1. ZnTi2Se4 (Fd-3m): r²SCAN formation energy -1.18 eV per atom
2. CaYPd2P2 (P-3m1): r²SCAN formation energy -1.28 eV per atom
3. CsAsSe2 (P21/c): r2SCAN+rVV10 formation energy -0.76 eV per atom
4. Ca3PbBr6Cl2 (C2/m): r2SCAN+rVV10 formation energy -2.08 eV per atom
5. CaMgCu2P2 (P-3m1): r²SCAN formation energy -0.75 eV per atom
6. Pt15Zn4Sb (P4/mmm): r²SCAN formation energy -0.34 eV per atom
7. Au5Ga (Cmmm): r²SCAN formation energy -0.03 eV per atom
8. Ba3Sn4Bi (I4/mcm): r²SCAN formation energy -0.77 eV per atom
9. AcIF2 (P-3m1): r2SCAN+rVV10 formation energy -3.73 eV per atom
10. Au3InTiTe4 (P-43m): r2SCAN+rVV10 formation energy -0.20 eV per atom
11. Ni7(TeO3)6Cl2 (R-3): r2SCAN+U formation energy -1.21 eV per atom
12. ScHfRhPd (F-43m): r²SCAN formation energy -0.86 eV per atom
13. Mg4Pt2Au3 (C2/m): r²SCAN formation energy -0.65 eV per atom
14. Ta4MoAs4 (I4/m): r²SCAN formation energy -0.58 eV per atom
15. V4O7F5 (P1): r2SCAN+U formation energy -2.57 eV per atom
16. Ag5Zn2Al4 (C2/m): r²SCAN formation energy -0.01 eV per atom